Formula; Symmetry; Functional; Result
CuCa2N2; I4/mmm, No. 139; rev-vdW-DF2; DOS near E_F (about ±0.2 eV) 0.678 states/eV per atom
ZnRh2Ga; Fm-3m; MS2; "DOS near E_F (about ±0.2 eV) 0.265 states/eV per atom; average Fermi velocity 8.151 10⁵ m/s"